Computed values

Calculations on Al₂GaAs₃ (space group C222, orthorhombic) with PBEsol yield a bulk modulus B_0 of 71 GPa.
Calculations on Sn7Ge3PbSi (space group P3m1) (at 4.5 GPa) with r2SCAN (remark: without LO-TO splitting) yield a highest phonon wavenumber at q = 0 (without LO–TO splitting) of 340 cm^-1.
With MACE-MPA-0 (machine-learned potential), we obtain for IrMoGe (space group Imma, orthorhombic) (remark: without LO-TO splitting) a highest phonon wavenumber at q = 0 (without LO–TO splitting) of 207 cm^-1.
Calculations on NiTiGe (space group P6̄m2, hexagonal) with PBEsol yield a θ_D from elastic constants of 473.5 K.
With r2SCAN, we obtain for SnAl₂ZnAs₄ (space group I4̄2m, tetragonal) a volume per atom of 24.0 Å^3/atom.
Calculations on YK₂O₆Cl (space group Fm3̄m, cubic) with r2SCAN+D3(BJ)-ATM yield a CBM effective mass of 0.61 m_e.
Calculations on Na₂SiSeO₆ (space group R3, rhombohedral) with r2SCAN yield a lowest q = 0 optical phonon frequency ν_opt (minus sign if imaginary) of 204.8 cm^-1, an average high-frequency dielectric constant of 3.050, a zero-frequency electronic refractive index (directional average) of 1.746 and a birefringence (n_e − n_o) of -0.204.
With PBEsol, we obtain for SrKP (space group F4̄3m, cubic) a formation energy of -0.66 eV/atom.
Calculations on InTlThF₆ (space group P6̄, hexagonal) (+1.5% biaxial strain parallel to (0001)) with DD-PBE0 yield a computed minimum direct band gap of 4.403 eV.
With PET-MAD-S 1.6 (machine-learned potential), we obtain for Li₂KSbSe₃S (space group Cm, monoclinic) a volume per atom of 26.6 Å^3/atom.
Calculations on strontium dialuminate (space group C2/c, monoclinic) with PBEsol (remark: without LO-TO splitting) yield a highest phonon wavenumber at q = 0 (without LO–TO splitting) of 936 cm^-1.
With r2SCAN, we obtain for NiAlLa₂O₆ (space group C2/m, monoclinic) a formation energy of -3.01 eV/atom.
Calculations on vanadium disilicide (space group P6₂22, hexagonal) (lattice parameters set to HfSi₂ values) with optB88-vdW yield an electronic density of states near the Fermi level (within about 0.2 eV) of 0.695 states/eV per atom.
Calculations on LuCaNaH₆ (space group P6̄, hexagonal) (-0.5% biaxial strain parallel to (0001)) with HSE06 yield a computed minimum direct band gap of 4.793 eV.
With r2SCAN+D3(BJ)-ATM, we obtain for TiW3 (space group P2/m) an electronic density of states near the Fermi level (within about 0.2 eV) of 0.848 states/eV per atom, a mean Fermi velocity ⟨v_F⟩ of 4.182 10⁵ m/s, an intraband plasma frequency ω_p (isotropic average) of 6.317 eV and a ρ_0λ averaged over transport directions of 7.343 10⁻¹⁶ Ω m².
Calculations on AlAg₄ (space group Immm, orthorhombic) (10 GPa) with r2SCAN yield a longest Al bond length in the first coordination shell of 2.851 angstrom and a relative change in volume ΔV/V_0 of -7.322 %.
Calculations on K2TlInCl8 (space group I-4) with LDA yield a volume per atom of 27.2 Å^3/atom.
With PET-OMAD-S (machine-learned potential), we obtain for magnesium telluride (space group F4̄3m, cubic) a Hill-averaged shear modulus G_H of 8.99 GPa, a polycrystalline Young's modulus (Hill) of 25.11 GPa, an elastic stiffness c11 of 46.70 GPa, an elastic stiffness c12 of 37.41 GPa, an elastic stiffness c44 of 13.96 GPa and a Poisson's ratio (Voigt–Reuss–Hill average) of 0.397.
With PBEsol, we obtain for ordered In₀.₅Ga₀.₅ (space group P6̄m2, hexagonal) an electronic density of states near the Fermi level (within about 0.2 eV) of 0.443 states/eV per atom, a mean Fermi velocity ⟨v_F⟩ of 13.78 10⁵ m/s, a Hill-averaged shear modulus G_H of 2.53 GPa, a polycrystalline Young's modulus (Hill) of 7.46 GPa, an elastic stiffness c11 of 48.51 GPa and an elastic stiffness c12 of 46.43 GPa.
Calculations on AgNiHf₂ (space group Fm3̄m, cubic) with PBEsol+SOC yield an electronic density of states near the Fermi level (within about 0.2 eV) of 1.143 states/eV per atom.
With PBEsol, we obtain for SnSi3 (space group Fmm2) a θ_D from elastic constants of 365.9 K.
Calculations on GaSbSSe₂ (space group P3m1, trigonal) with LDA yield a formation energy of -0.38 eV/atom.
With MVS, we obtain for manganese(II) hexafluorotitanate (space group R3̄, rhombohedral) a largest on-site spin moment of 4.612 μB.
With PBEsol, we obtain for NiCo₃Mn (space group Cm, monoclinic) (remark: doubtful) a ρ_calc of 9.322 g/cm^3, a mean nearest-neighbour distance of 2.432 angstrom, a unit-cell edge length a of 7.738 angstrom, a lattice parameter b of 3.443 angstrom, a c-axis length of 5.469 angstrom and an angle between the a and c axes of the conventional cell of 134.8 deg.